Computed values

When Nb2Ru5GeB2 (P4/mbm) is calculated with r2SCAN, the atomic volume is 12.7 Å³/atom.
When Ba2Pt4CuSb3 (P-4m2) is calculated with r2SCAN, the heat of formation is -0.80 eV/atom.